DFT results

[scalar-relativistic r2SCAN] free pair of neutral sodium and bismuth atoms, lowest-energy electronic solution found, interaction potential in units of the bare nucleus–nucleus Coulomb energy (remark: not checked against measurements; lacks spin-orbit coupling, which matters here): screening function φ(2.6 Å) = -0.000167
[ωB97M-V//ωB97X-D3(BJ)] I⁻ + SiHCl2 dissociation channel of isolated SiHCl2I⁻ (remark: not checked against measurements): ΔE_diss(0 K) = 1.12 eV
[PBE0-D3(BJ)//ωB97X-D3(BJ)] the gas-phase ion-pair formation e⁻ + Se(OMe) → Se⁻ + OCH3⁺ (rearranged) + e⁻ (remark: not checked against measurements): Eth (thermochemical, 0 K) = 7.68 eV
[r2SCAN meta-GGA] HfO2 (space group Pca21), F on O's site next to Ti on Hf's site, in its lowest form at each charge (remark: the supercell may bias an open shell's anisotropy; not checked against measurements): slope of the defect formation energy versus biaxial strain in the (001) plane (tensile positive) for charge state 0 = 39 meV/%, strain coefficient of the formation energy for uniaxial stress along [100], tension positive, charge state q = 0 = 15 meV/%
[r2SCAN+rVV10] clean (110) surface of tungsten, reaction HCOOH → O2CH* + H* (by O-H scission), 1.13 nm² surface unit cell: O–H separation at the saddle point for the bond that breaks = 1.25 Å, lower bound on ν_imag of the transition state = 1370 cm⁻¹
[r2SCAN+rVV10//rev-vdW-DF2] conversion of star-type C4* to CCC* by loss of C* on the aluminum-terminated (110) face of Al3Ta, star-C4: three bare carbon atoms around a fourth (remark: not checked against measurements): ΔE_rxn (species adsorbed separately) = -0.53 eV
[optB88-vdW//r2SCAN+rVV10] bare Ru(0001), reaction [C4H9S]* + HfCp(OMe)3 → OMe* + [C4H9S]Hf(C5H5)(OMe)2 (HfCp(OMe)3 = (cyclopentadienyl)trimethoxohafnium) at a full inhibitor layer of butanethiol (bound by BuSH → C4H9S* + ½ H2; 5.7 per nm²), 1.57 nm² cell (remark: not checked against measurements; from a constrained structure, not a true saddle): ETS relative to the separated reactants = 6.13 eV, activation barrier from the adsorbed state = 6.84 eV
[r2SCAN+rVV10] bare m-ZrO2(-111) surface, reaction Zr* + TaCl5(g) → [1 Ta in Zr's place, with 1 Cl adsorbed]* + ZrCl4(g) at a top Zr atom (originally bonded to 6 O), surface unit cell of 1.33 nm² (remark: not checked against measurements): reaction energy of the conversion = -1.33 eV
[transition-state theory on r2SCAN+rVV10] a-Si3N4 slab terminated by NH2 (4.3 nm⁻²) and NH (4.3 nm⁻²), reaction [C5H9O2]* + MoCl5 → Cl* + [C5H9O2]MoCl4 at a full inhibitor layer of pivalic acid (bound by tBuCOOH + NH2* → C5H9O2* + NH3; 3.4 per nm²), 1.16 nm² supercell, gas pressure 10 Pa (remark: not checked against measurements; from a constrained structure, not a true saddle; its edge-sharing tetrahedra may be unusually reactive; one patch of a glass that a learned potential made; the final products' energy is unknown; the slab has a lower form; with estimated vibrations): log10(r_net / s⁻¹) per site at 250 °C, competing reactions neglected = -51.4, log10(r_net / s⁻¹) per site at 400 °C, competing reactions neglected = -40.4, log10(r_net / s⁻¹) per site at 550 °C, competing reactions neglected = -33.4
[rev-vdW-DF2] α-cristobalite SiO2(101) with 4.9 single silanols per nm², band of the bend of CH bonded to two C and Ru (mixed with the C-C stretch of CH bonded to two C and Ru; the 4th highest in wavenumber of 5 such; 2 modes per cell) at the reacting site after the step O-H* + RuCp2 → O-Ru(C5H5)* + CpH, 1.6 nm² cell (remark: such values missed their lab check in r2SCAN+rVV10; the product may have lower forms): intensity-weighted mean harmonic frequency = 964 cm⁻¹
[LAK on r2SCAN geometries] low-density amorphous InGaZnO4 (5.24 g/cm³), O atom (bonded to 1 In and 3 Zn at 1.92 to 2.17 Å), defect-free, melt-quenched sample 5 (remark: such values missed their lab check; a learned potential made the glass): nuclear quadrupole coupling constant C_Q of ¹⁷O = -1.95 MHz
[PBE0-D4//rev-vdW-DF2] sublimation Ga2(C7H13N2)2(Me)4(s) → Ga2(C7H13N2)2(Me)4(g) (C7H13N2 has SMILES CC(C)[N-]C1=NCCC1), hypothetical molecular crystal built by substitution into the Al analogue's structure, P21/c, 2 f.u. per primitive cell (remark: the same calculation in rev-vdW-DF2 missed its lab check on differences between like compounds): static-lattice sublimation energy = 125.8 kJ mol⁻¹, ΔH_subl at T = 298 K = 120.2 kJ mol⁻¹, D4 term of the sublimation energy excluding zero-point and thermal effects = 138.9 kJ mol⁻¹
[r2SCAN+rVV10] Cl-covered Ge(111), reaction GeH4(g) + Cl* → H* + GeH3Cl(g) (exchange with a surface group; the two bonds swap partners) at a surface Ge atom, 1.25 nm² cell (remark: not checked against measurements): activation energy from the adsorbed state = 1.79 eV, ETS relative to separated reactants = 1.65 eV, reverse barrier from the adsorbed products = 1.89 eV, overall energy barrier including desorption (largest rise from any state to a later one) = 1.79 eV
[r2SCAN+rVV10//rev-vdW-DF2] reaction of adsorbed Ti(CH3)Cl2 with adsorbed AlH3Cl to give adsorbed TiH(CH3)Cl2 and adsorbed AlH2Cl on Al-terminated γ-TiAl(110) (remark: this method puts whole depositions too far uphill; the energy of spin polarization is rev-vdW-DF2's; a bond is so stretched that an adsorbate may be little more than its pieces; the slab's lower magnetic state isn't used): ΔE_rxn (species adsorbed separately) = -0.34 eV
[optB88-vdW//rev-vdW-DF2] reaction IrF6(g) + 3 H2O(g) → Ir(s) + 3/2 O2(g) + 6 HF(g) (remark: this method missed its lab check, putting depositions too far uphill): electronic energy of reaction = 1.56 eV, Gibbs reaction energy at 200 °C, all gases at 1 bar each = -0.95 eV, Gibbs reaction energy at 300 °C, all gases at 1 bar each = -1.43 eV, Gibbs reaction energy at 400 °C, all gases at 1 bar each = -1.92 eV
[r2SCAN meta-GGA] orthorhombic TaRuTe4 (space group #31), r2SCAN-optimized geometry with lattice parameters a < b < c (remark: without dispersion, so weakly bound layers or chains may lie too far apart): areal ballistic conductance for transport normal to the (111) plane = 0.237 ×10¹⁵ S/m²
[r2SCAN+rVV10] freestanding (101)-oriented rutile SnO2 (P42/mnm) film 6 cation layers thick, surface substitution 3 O → 2 N, coverage 1 per 27 Å² on each side (remark: not checked against measurements): avg. bond length (cation layer no. 1 from the surface, top/bottom avg.) = 2.058 Å, avg. bond length (cation layer no. 2 from the surface, top/bottom avg.) = 2.092 Å, avg. bond length (cation layer no. 3 from the surface, top/bottom avg.) = 2.061 Å
[RPBE//rev-vdW-DF2] SiH2F adsorbed on the Si-terminated TaSi2(10-12) surface (remark: the same calculation in rev-vdW-DF2 missed its lab check): formation energy referenced to gas-phase HF, SiH4 and H2 = -1.33 eV
[r2SCAN+SOC] cubic NiHg4 (space group #229), cell and coordinates from the r²SCAN meta-GGA: areal ballistic conductance for transport normal to the (001) plane = 0.265 ×10¹⁵ S/m², areal ballistic conductance for transport normal to the (110) plane = 0.280 ×10¹⁵ S/m², areal ballistic conductance for transport normal to the (111) plane = 0.296 ×10¹⁵ S/m²
[rev-vdW-DF2//r2SCAN+rVV10] H2O2 adsorbed on Si(100)-(2×1), with one OH and one H on each dimer, and every OH on the same side of the row, coverage 0.85 per nm², reacted: split into 2 × OH (on Si), 1 O-O bond opened (remark: not checked against measurements; other products may be lower): adsorption energy with surface reaction, referenced to the gas-phase molecule (exothermic negative) = -5.86 eV
[dielectric-dependent range-separated hybrid r2SCAN] extra S atom at an in-layer interstitial site of free-standing ML 2H-WS2 at 2% tensile biaxial strain (remark: the same atoms are lower as another defect; one charge is never the lowest in HSE06 (negative U); such values missed their lab check): (0/-) thermodynamic transition level above the valence band edge = 2.58 eV, (0/-) thermodynamic transition level below the conduction band edge = -0.15 eV, (0/-1) charge transition level relative to the vacuum level = -3.75 eV
[scalar-relativistic PBE0] free pair of neutral copper and barium atoms, CM-frame energies, classical scattering off the repulsive wall of the lowest electronic state found (remark: not checked against measurements): diffusion cross section at 100 eV = 4.37 Å², diffusion cross section at 300 eV = 2.80 Å², diffusion cross section at 1000 eV = 1.59 Å², diffusion cross section at 3000 eV = 0.845 Å²
[r2SCAN meta-GGA] Σ33 (714)[11-2] symmetric tilt grain boundary in rock-salt TiN (remark: not checked against measurements): γGB = 2.408 J/m², areal excess volume = 0.59 Å
[PBE0-D3(BJ)] gas-phase reaction TeH(OSiMe3) → TeH + OSiMe3 (remark: not checked against measurements; spin-orbit coupling is treated only roughly): reaction enthalpy for bond cleavage at 298 K = 248.8 kJ mol⁻¹, ΔS(298 K, 1 bar) for the reaction = 146 J/(mol K)